Calculated properties

* Ta-W-Mo compound TaW<sub>2</sub>Mo (Immm), at 16 GPa: HISS lowest ω<sub>opt</sub>(Γ) (< 0 if imaginary) 171.7 cm^-1
* scandium indium selenide ScInSe<sub>2</sub> (P6<sub>3</sub>/mmc): PBEsol lowest ω<sub>opt</sub>(Γ) (< 0 if imaginary) 41.73 cm^-1